Formula & System & Method & Remark & Trap level E$_{t}$ − E$_{v}$ (+1/0) [eV] \\
\hline
ferroelectric orthorhombic hafnium(IV) oxide & Ti$_{Hf}$-Y$_{Hf}$ complex & PBE0 & the host may rearrange around Ti_Hf–Y_Hf(+1) & 0.98 \\